Ag_Zr in a-Ni$_{50}$Zr$_{50}$, arithmetic mean over sites / PBEsol on r2SCAN geometries (remark: the same calculation in r2SCAN missed its lab check; a learned potential made the glass; only 1 site gave a value; sites were chosen for an easy hop of the host's atom) / activation energy of the vacancy hop relative to that of Zr itself (difference in barriers minus vacancy binding): 0.33 eV